crystal, system, method, remark, result
vacant O site near the boundary between non-crystalline Al2O3 and non-crystalline SiO2, "3.2 Å from interface 2 in a-Al2O3, coordinated by 3 Al", r2SCAN meta-GGA, one site in one model; a metastable level in HSE06; not converged with the cell's size; the same calculation in HSE06 missed its lab check, (+1/0) charge transition level above the a-Al2O3 VBM 2.45 eV
interface-adjacent H interstitial in the Al2O3/In0.5Ga0.5As(110) heterostructure, "8.0 Å into the In0.5Ga0.5As from interface 2, the lower (110) face of In0.5Ga0.5As against Al2O3, bonded to 1 As at charge +1, bonded to 1 Ga at charge -1", HSE06 hybrid DFT, one site in one model; one charge is only metastable; this method missed its lab check, "(+1/-1) charge transition level above the a-Al2O3 VBM 4.07 eV; EC − Et (+1/-1, a-Al2O3) 1.37 eV"
N_O near the a-Al2O3/a-In3GaZn2O8 interface, "0.2 Å from interface 1 in a-Al2O3, coordinated by 3 Al", HSE06 hybrid DFT, one site in one model; a metastable level; this method missed its lab check, "(0/-1) charge transition level above the a-Al2O3 VBM 1.23 eV; EC − Et (0/-1, a-Al2O3) 4.21 eV"
N_O near the a-Al2O3/a-InGa3Zn2O8 interface, "1.8 Å deep in the a-Al2O3 layer measured from interface 1, bonded to 2 Al and 1 Ga", HSE06 hybrid DFT, one site in one model; this method missed its lab check, "(0/-1) charge transition level above the a-Al2O3 VBM 2.18 eV; EC − Et (0/-1, a-Al2O3) 3.26 eV"
an O vacancy near the interface of Al2O3 on As-terminated GaAs(001), "1.8 Å into the amorphous Al2O3 from interface 1, the upper As-terminated (001) face of GaAs against Al2O3, at a site bonded to 3 Al", HSE06 hybrid DFT, one site in one model; one charge is only metastable; the glass itself may hold the carrier; this method missed its lab check, "(0/-2) charge transition level above the a-Al2O3 VBM 5.42 eV; EC − Et (0/-2, a-Al2O3) 0.01 eV; (-1/-2) charge transition level above the VBM of GaAs 1.42 eV; E_CBM(GaAs) − ε(-1/-2) -0.17 eV; (-1/-2) charge transition level above the a-Al2O3 VBM 5.38 eV; EC − Et (-1/-2, a-Al2O3) 0.06 eV"